According to ωB97M-V//ωB97X-D3(BJ), gaseous Si(vinyl)4 (name: tetravinylsilane) (remark: not checked against measurements) has a vertical IP of 9.65 eV and an adiabatic ionisation potential (AIP) for forming the rearranged cation of 7.55 eV.
According to r²SCAN+rVV10//PBE0-D3(BJ), the gas-phase reaction MoO2Cl → MoOCl + O (remark: not checked against measurements) has a 298 K enthalpy of reaction of 634.3 kJ/mol.
According to r²SCAN+rVV10, a slab model of the orthorhombic Pca21 ZrO2 (010) surface (free-standing, 2 cation layers) (polar axis: c, adsorbates: none) (remark: not checked against measurements; the film left that phase as it relaxed, and what it became depends on the search) has an effective coordination number in cation layer 1 from the surface, averaged over both faces of 4.7.
According to r²SCAN with HSE06 band edges, Br on the Se site in cubic ZnSe (Δμi = 0 for all elements, relative to the elemental phases) (remark: not checked against measurements) has a formation energy for EF in the middle of the band gap of 0.28 eV and a favored charge state for the Fermi level at the gap center of 1 e.
At the PBEsol on r²SCAN geometries level, Ta-site Al in amorphous TaB2 (mean of the per-site values) (remark: not checked against measurements; a learned potential made the glass) shows a substitutional energy with respect to bulk aluminum and bulk tantalum of 1.72 eV.
According to transition-state theory on HSE06-D3(BJ)//r²SCAN+rVV10, the reaction O-H* + MoO2Cl2 → O-MoO2Cl* + HCl at a full inhibitor layer of butylphosphonic acid (bound by BuPO3H2 + OH* → PC4H10O3* + H2O; 3.4 per nm²), less one molecule per cell, on amorphous TiO2 with 4.1×10¹⁴ OH/cm² (cell footprint 1.46 nm², gas pressure set to 10 Pa) (remark: not checked against measurements; a lower path may exist; an unconfirmed saddle; one patch of a glass that a learned potential made; the reference layer relaxed to a lower form; the separated products may be too high; with estimated vibrations) has a log10 of the net rate per site in s⁻¹ at 250 °C, for this reaction in the absence of competing ones of -6.2, a log10 of the net rate per site in s⁻¹ at 400 °C, for this reaction in the absence of competing ones of -4.4 and a log10 of the net rate per site in s⁻¹ at 550 °C, for this reaction in the absence of competing ones of -3.4.
According to r²SCAN, zinc impurity at the (11-22)[1-100] symmetric tilt boundary in hexagonal close-packed ruthenium (one solute per 0.95 nm² of boundary area) (remark: only its sign was checked against measurements; the host has moments that may be an artifact) has a Rice-Wang change in work of separation per solute atom, solute at its most stable site on either fracture surface (negative if embrittling) of -1.23 eV and a W_sep(segregated) − W_sep(clean), solute at the lowest-energy site on either fracture surface of -0.21 J m⁻².
According to DD-PBE0, the Cl dopant at the O site of amorphous In-Ga-O with cation ratio In:Ga = 1:1 (on a threefold-coordinated O site with Ga (1.84, 1.84 Å) and In (2.18 Å) neighbors in the pristine host) (remark: a learned potential made the glass; not checked against measurements; one site in one model) has a ΔE for filling V_O with ½Cl2 (q = 0 → +1, EF = E_CBM, negative if favorable) of -1.48 eV and a ΔE for filling V_O with ½Cl2 (q = +2 → +1, EF = E_CBM, negative if favorable) of -1.92 eV.
According to r²SCAN-D4//ωB97X-D3(BJ), gaseous tBu-dad (name: 1,4-di-tert-butyl-1,4-diazabutadiene) (remark: the ion is at best metastable) has an adiabatic ionization potential of 8.02 eV.
At the r²SCAN+rVV10 with its own Born charges and ε∞ level, SrTiO3 (perovskite, 4 f.u.) with H interstitial (×2) and Sr vacancy (×1) defects (lowest-energy configuration found, relaxed at zero stress, space group Cm, pseudocubic axes a ≤ b ≤ c, single domain, clamped, 0 K) (remark: this method missed its lab check; functionals disagree over twofold along one direction; the cell is polar, so this may be a frozen ferroelectric's response; omits the quantum motion that keeps real SrTiO3 non-polar) shows a static dielectric tensor component εaa of 105, a static dielectric constant along b of 30.8 and a total (ionic + electronic) dielectric constant in the c direction of 29.1.
At the RPBE level, an isolated Pt adatom on Co(0001) (remark: the same calculation in r2SCAN+rVV10 missed its lab check on barriers) shows a minimum activation energy for surface diffusion by hopping of 0.149 eV.
According to r²SCAN, an In atom (with a share of the trapped electrons; neighbours O at 2.14, 2.19 and 2.25 Å; nearest metal In at 2.97 Å; 1.51 Å from the defect) at an O vacancy (charge 0; the missing O was bonded to 3 In and 1 Ga; nearest metals In at 1.5 Å, In at 2.1 Å, Ga at 2.5 Å, In at 2.8 Å and Ga at 3.5 Å) in amorphous InGaZnO4 (remark: not checked against measurements; a learned potential made the glass; with the core hole its sign may differ) has a ΔEB(In 1s, initial state) with respect to the pristine-film In average of 0.18 eV and an initial-state indium 1s core-electron binding energy minus that of the same atom without the defect of 0.09 eV.
According to transition-state theory on r²SCAN+rVV10, the reaction Hacac → acac* + H* (by O-H scission, opening one of the surface's Si-N bonds; Hacac = acetylacetone (enol)) on amorphous Si3N4 with 4.3 NH2 and 4.3 NH per nm² (1.16 nm² cell, gas at 10 Pa) (remark: this method missed its lab check on sticking probabilities; its edge-sharing tetrahedra may be unusually reactive; one patch of a glass that a learned potential made; the product can fall back, so it assumes a further step that takes 1 s; the slab has a lower form; with estimated vibrations) has a log10 of the net rate per site in s⁻¹ at 150 °C, for this reaction in the absence of competing ones of -6.5, a log10 of the net rate per site in s⁻¹ at 250 °C, for this reaction in the absence of competing ones of -8.1, a log10 of the net rate per site in s⁻¹ at 350 °C, for this reaction in the absence of competing ones of -9.2 and a log10 of the net rate per site in s⁻¹ at 450 °C, for this reaction in the absence of competing ones of -9.9.
According to HISS, the N dopant at the O site of amorphous Ga-Zn-O with cation ratio Ga:Zn = 1:5 (where the host O had bonds of 1.84 Å to Ga and 1.96, 2.06 and 2.15 Å to Zn, Fermi level at the bottom of the conduction band, with respect to 1/2 N2 and 1/2 O2) (remark: a learned potential made the glass; not checked against measurements, and a related check on crystals missed; one site in one model) has an energy required to form the defect in charge state +1 of 6.92 eV and an energy required to form the defect in charge state -1 of 3.08 eV.
According to B3LYP-D4/C-PCM, the second transition state in the aqueous cleavage of the Si-O bond of Si(CH3)3-OSiH3 (a cluster model of a low-k organosilicate) by H2O2 (keeping its O-O bond) (3 further explicit waters, etchant at 1 mol/L, associative path; at this point: Si-O breaks and 2 H transfers) has a Si-O bond distance (bond to the leaving group) of 1.914 angstrom and a magnitude of the imaginary wavenumber of 490 cm⁻¹.
According to ωB97M-V/SMD//B3LYP-D4, the aqueous cleavage of the Si-Si bond of SiH2(OH)-SiH2PH2 (a cluster model of phosphorus-doped silicon) by OH⁻ (3 further explicit waters, etchant at 1 mol/L, associative path) (remark: this method missed its lab check; the change with temperature is unreliable) has a Δ‡G at 80 °C (greatest increase from the reactants or any preceding local minimum) of 54.5 kJ/mol and a log₁₀(k_TST/s⁻¹) per bond (80 °C, [etchant] = 1 M) of 4.8.
At the a mean-field microkinetic model on RPBE//rev-vdW-DF2 (worse than guessing on published processes) level, thermal-mode ALD Rh on Rh(111) (precursor: RhF6, co-reactant: HCOOH) (doses: 10 Pa for 2 s then 100 Pa for 10 s, with 5 s purges) (remark: this model missed its lab check; saturation is unsure, as dense layers rebuild the surface; no growth of Rh; that may be false, as this functional puts deposition too far uphill; not yet steady) shows a net GPC (Rh, 200 °C) of 0.015 atoms/nm².
At the HSE06-D3//r²SCAN+rVV10 level, AlCl3 adsorbed on Ge(111)-(1×1)-Cl with monolayer Cl termination of the top Ge atoms (molecular adsorption, coverage 0.80 nm⁻²) (remark: not checked against measurements; counts from the monomer, though the vapour can be largely dimers) shows an Ead (negative values indicate attraction to the surface) of -0.44 eV.
According to ωB97M-V//ωB97X-D3(BJ), the CO⁺ + W(CO)4(N2) + 2e⁻ fragmentation channel of gas-phase W(CO)5(N2) under electron impact (remark: not checked against measurements) has a 0 K thermochemical limit for the reaction of 16.05 eV.
According to r²SCAN, one Co atom incorporated in the a-SiC:H network with 42% H (0 charge state, average over supercells) (remark: the glass is a bond-switching model) has a total magnetization at the diffusion saddle point of 1 μ_B, a distance from Co to its nearest atom at the transition state of migration of 1.84 angstrom and a host strain energy at the saddle point of the hop of 1.58 eV.
According to PBE0-D3(BJ)/SMD//B3LYP-D4, the aqueous reaction H3PO4 + Si(OSiH3)3(NHSiH3) → SiH3(NH2) + Si(OSiH3)3(OP(O)(OH)2) (undissociated molecules at 1 mol/L in pure water, no explicit solvent) (remark: checked against only a few measurements) has a reaction free energy at 25 °C of -24.5 kJ/mol.
At the r²SCAN+rVV10 level, O-deficient, Er-doped monoclinic Hf0.5Zr0.5O2 (P21/c), 6.25% of cation sites holding Er and 1.56% of O sites empty for charge neutrality (coherent with the (111) plane of the polar phase at +2% biaxial strain, in its own most stable orientation, one SQS supercell (Hf15Zr15Er2O63)) (remark: not checked against measurements) shows an orientationally averaged static dielectric constant, clamped cell of 19.2, an out-of-plane static dielectric constant (constant strain, long axis ~55° and twofold axis ~55° from the film normal, normal inside the obtuse angle) of 19.7, a ⟨ε∞⟩ of 4.79, a minimum principal value of the static relative permittivity tensor at fixed strain of 16.6, an intermediate principal clamped static permittivity ε^S of 20.2 and a highest principal component of the static clamped-strain permittivity of 20.8.
According to PBE0-D3(BJ)/SMD//B3LYP-D4, the aqueous cleavage of the Si-O bond of Si(OH)2F-OSi(OH)3 (a cluster model of SiO2) by HF2⁻ (3 further explicit waters, etchant at 1 mol/L, associative path) (remark: this method missed its lab check; in ωB97M-V/SMD it lies below a neighboring minimum, so is no barrier from that side) has a relative Gibbs energy of TS2 (hydrogen transfer, 25 °C, separated reactants as zero) of 19.8 kJ/mol.
According to PBEsol on r²SCAN+rVV10 geometries, a free-standing (101) film of 8 cation layers cut from polar orthorhombic (Pca21) Hf0.5Zr0.5O2 (polar axis c, Hf and Zr in alternate planes, with 5 H2O taken up on each face per 37 Å² cell) (remark: not checked against measurements; some molecules are loosely bound and turn easily; sensitive to the arrangement of H) has an E_vac(P+ face) − E_vac(P− face) of -3.54 eV.